{"formula": "amorphous SiO₂ with 4.1 OH per 100 Å² of surface", "case": "reaction [C8H17O3P]H* + HfCl4 → [C8H17O3P]HfCl3* + HCl at a full inhibitor layer of octylphosphonic acid (bound by OctPO3H2 + OH* → PC8H18O3* + H2O; 4.1 per nm²), 1.45 nm² periodic slab, gas held at 10 Pa", "xc": "transition-state theory on ωB97M-V//r2SCAN+rVV10", "remark": "not checked against measurements; a higher saddle may lie on the way; from a constrained structure, not a true saddle; one patch of a glass that a learned potential made; the slab has a lower form; the top may be a constrained point on the way into the layer; with estimated vibrations", "Arrhenius parameter Ea for the rate constant from the adsorbed state at 250 °C [eV]": 0.42, "log10 of the first-order rate constant for reaction of the adsorbed species, in s⁻¹, at 250 °C": 8.0, "log10 of the reactive sticking coefficient at 250 °C": -4.3}
{"formula": "bare TiN(100)", "case": "reaction Ru(EtCp)2 → C14H17Ru* + H* (by C-H scission, on the surface's metal atoms; Ru(EtCp)2 = bis(ethylcyclopentadienyl)ruthenium) at a full inhibitor layer of (dimethylamino)dimethyl(octyl)silane (bound by SiMe2(nOct)(NMe2) → SiC12H28N* + ½ H2; 1.1 per nm²), 1.78 nm² cell, gas at 10 Pa", "xc": "transition-state theory on rev-vdW-DF2//r2SCAN+rVV10", "remark": "not checked against measurements; its electronic state is in doubt; with estimated vibrations", "Arrhenius parameter Ea for the rate constant from the adsorbed state at 250 °C [eV]": 1.66, "log10 of the first-order rate constant for reaction of the adsorbed species, in s⁻¹, at 250 °C": -2.5}
{"formula": "bare Ru(0001)", "case": "reaction Ru(EtCp)2 → C14H17Ru* + H* (by C-H scission; Ru(EtCp)2 = bis(ethylcyclopentadienyl)ruthenium) at a full inhibitor layer of (tert-butyl)(dimethylamino)dimethylsilane (bound by SiMe2(tBu)(NMe2) → SiC8H20N* + ½ H2; 1.9 per nm²), 1.57 nm² cell, gas at 10 Pa", "xc": "transition-state theory on optB88-vdW//r2SCAN+rVV10", "remark": "not checked against measurements; an unconfirmed saddle; the inhibitors move aside, over an unknown barrier; with estimated vibrations", "Arrhenius parameter Ea for the rate constant from the adsorbed state at 250 °C [eV]": 1.86, "log10 of the first-order rate constant for reaction of the adsorbed species, in s⁻¹, at 250 °C": -5.1, "log10 of the backward rate constant (s⁻¹) at 250 °C": 6.9, "log10 of the reactive sticking coefficient at 250 °C": -14.3}
{"formula": "amorphous Al₂O₃ with 7.2 OH per 100 Å² of surface", "case": "reaction O-H* + MoO2(acac)2 → O-MoO2(acac)* + Hacac (MoO2(acac)2 = bis(acetylacetonato)dioxomolybdenum) at a full inhibitor layer of acetic acid (bound by AcOH + OH* → C2H3O2* + H2O; 5.4 per nm²), less one molecule per cell,, 1.11 nm² periodic slab, gas held at 10 Pa", "xc": "transition-state theory on optB88-vdW//r2SCAN+rVV10", "remark": "not checked against measurements; one patch of a glass that a learned potential made; the inhibitors move aside, over an unknown barrier; the reference layer relaxed to a lower form; the slab has a lower form; with estimated vibrations", "Arrhenius parameter Ea for the rate constant from the adsorbed state at 250 °C [eV]": 2.43, "log10 of the first-order rate constant for reaction of the adsorbed species, in s⁻¹, at 250 °C": -13.2, "log10 of the backward rate constant (s⁻¹) at 250 °C": 9.6, "log10 of the reactive sticking coefficient at 250 °C": -18.9}